[PET-OMAD-S (machine-learned potential)] rhombohedral Cd₅ZnSSe₅ in R3, rhombohedral, +0.5% isotropic strain within the (0001) plane: strain energy per atom = 0.345 meV/atom, average in-plane stress (tensile positive) = 0.431 GPa
[Stillinger-Weber (force field)] Zn4SeS2Te in I-4, -2% biaxial strain in the (100) plane: strain energy per atom = 6.543 meV/atom, average in-plane stress (tensile positive) = -2.325 GPa
[DFT-LDA] hexagonal BaBr₂ in P6̄2m, hexagonal, uniaxial strain ε = -1.5% along [11̄00]: strain energy per atom = 0.849 meV/atom, axial stress under uniaxial loading (tensile positive) = -0.562 GPa
[optB88-vdW] cubic Ba₃SrO₄ in Pm3̄m, cubic, [110]–[001] shear strain: +1.5%: strain energy per atom = 0.576 meV/atom, shearing stress = 0.598 GPa
[r²SCAN+rVV10] tetragonal RbK₂ReO₄ in I4̄, tetragonal, +1.6% (001) biaxial strain, out-of-plane dimension fixed: strain energy per atom = 3.450 meV/atom, average in-plane stress (tensile positive) = 1.775 GPa
[SevenNet-0 (machine-learned potential)] orthorhombic Sr₂MnO₃ in Immm, orthorhombic, uniaxial strain ε = +1% along [010]: strain energy per atom = 0.547 meV/atom, axial stress under uniaxial loading (tensile positive) = 1.099 GPa
[DFT (PBEsol)] MgZnSeTe in R3m, +1.6% biaxial strain in the (0001) plane: strain energy per atom = 3.581 meV/atom, average in-plane stress (tensile positive) = 1.466 GPa
[PET-MAD-S 1.6 (machine-learned potential)] anatase TiO2 in I41/amd, +1% biaxial strain in the (100) plane: strain energy per atom = 1.855 meV/atom, average in-plane stress (tensile positive) = 2.598 GPa
[DFT (PBEsol)] monoclinic Ba₂TcH₇ in Cm, monoclinic, [001]–[010] shear strain: +2.25%: strain energy per atom = 0.167 meV/atom, shearing stress = 0.173 GPa
[PET-OMAD-S (machine-learned potential)] tetragonal AgCuAl₂Te₄ in I4̄, tetragonal, +3% (100) biaxial strain, out-of-plane dimension fixed: strain energy per atom = 16.41 meV/atom, average in-plane stress (tensile positive) = 2.884 GPa
[HSE06 hybrid DFT] hexagonal AlCu in P6/mmm, hexagonal, +2.4% [11̄00] uniaxial strain, lateral dimensions fixed (remark: doubtful): strain energy per atom = 3.895 meV/atom
[PET-OMAD-S+D3(BJ) (machine-learned potential)] tetragonal scheelite BiVO₄, -3% isotropic strain within the (110) plane: strain energy per atom = 13.82 meV/atom, average in-plane stress (tensile positive) = -5.779 GPa